Calculated properties

Ti3WRu2 (P4/mmm) / DFT (r2SCAN) / volume 14.9 Å^3/atom
triclinic KRb3Al4As4O2 (P1) / hybrid DFT (HSE06) / volume 24.1 Å^3/atom
Ti$_4$TaRu (C2/m, monoclinic) / r2SCAN+SOC / volume 16.3 Å^3/atom
Sr$_2$PAt (R$\bar{3}$m, rhombohedral) / hybrid DFT (HSE06) / volume 36.0 Å^3/atom